According to r²SCAN-D4//ωB97X-D3(BJ), dissociative electron attachment to gas-phase AsI2 yielding AsI⁻ + I (remark: not checked against measurements) has a thermochemical threshold at 0 K of 0.62 eV.
According to B2GP-PLYP-D3(BJ)//ωB97X-D3(BJ), Rh(CO)2⁺ formation from gas-phase RhH(CO)2 (e⁻ + RhH(CO)2 → Rh(CO)2⁺ + H + 2e⁻) (remark: not checked against measurements; a ground state's spin is unsure) has a thermochemical threshold at 0 K of 10.81 eV.
At the B2GP-PLYP-D3(BJ)//ωB97X-D3(BJ) level, the gas-phase dissociative ionization e⁻ + SiF3(NEtMe) → SiF3 + NEtMe⁺ (rearranged) + 2 e⁻ (remark: not checked against measurements) shows a thermochemical threshold at 0 K of 9.66 eV.
At the B2GP-PLYP-D3(BJ)//ωB97X-D3(BJ) level, the gas-phase dissociative ionization e⁻ + NMe2 → NMe⁺ (rearranged) + CH3 + 2 e⁻ (parent molecule: dimethylaminyl radical) (remark: not checked against measurements) shows a thermochemical threshold at 0 K of 10.59 eV.